Computed values

Formula & Symmetry & Case & Functional & Result \\
\hline
BaSnSb$_{2}$ & Pnma & - & r2SCAN+rVV10 & calculated density 5.93 g/cm3; E$_{hull}$ (compound itself excluded from the hull) 96 meV atom⁻¹; atomisation energy per atom 3.41 eV per atom; DOS at E$_{F}$ 0.03 per eV per atom \\
Sr$_{2}$Bi$_{2}$O$_{2}$S$_{3}$ & C2/m & - & hybrid DFT (HSE06) & average volume per atom 22.9 Å^3/atom \\
SbSe$_{2}$ & C2/m & - & hybrid DFT (HSE06) & calculated min. direct gap 1.63 eV; calculated density 5.21 g/cm3; E$_{hull}$ (compound itself excluded from the hull) 6 meV atom⁻¹ \\
wadsleyite (Mg2SiO4) & Imma & (001) surface & DFT (r2SCAN) & VBM depth below vacuum 6.95 eV \\
WMoB & Fmmm & (111) surface & DFT (r2SCAN) & vacuum work function 4.19 eV \\
ScHf$_{5}$N$_{6}$ & C2/m & - & phonons alone in r2SCAN, at 300 K & r2SCAN electron mean free path at 300 K 5.6 nm \\
triclinic Mn$_{4}$Al$_{11}$ & - & (1 1 0)-oriented surface & DFT (r2SCAN) & vacuum work function 4.36 eV \\
CaCd$_{3}$O$_{4}$ & Cmmm & (2 0 1)-oriented surface & DFT (r2SCAN) & surface energy γ 0.76 J m⁻² \\
Mo3S4 & R-3 & - & DFT (r2SCAN) & ΔH$_{f}$ -0.79 eV per atom \\
Sb$_{2}$Se$_{2}$S & R-3m & - & r2SCAN+D4 & average volume per atom 26.4 Å^3/atom \\
In2TeSe2 & I41md & temperature: 300 & DFT-PBEsol & maximum directional κ$_{lat}$ at T = 300 K from the phonon BTE with PBEsol force constants 0.60 W/mK; average lattice thermal conductivity of the isotopically pure crystal at 300 K (BTE, PBEsol) 0.58 W/mK; relative contribution of four-phonon processes to the scattering of heat-carrying modes at 300 K, from the Boltzmann transport equation with the PBEsol functional 30.0 %; PBEsol BTE phonon MFP at 50% thermal conductivity accumulation at 300 K 8.4 nm; a-axis lattice thermal conductivity at 300 K (BTE, PBEsol) 0.60 W/mK; κ$_{L}$ along b at 300 K (BTE, PBEsol) 0.60 W/mK \\
Na$_{2}$Au$_{2}$Sn & C2/c & (1 0 1)-oriented surface & DFT (r2SCAN) & vacuum work function 3.73 eV \\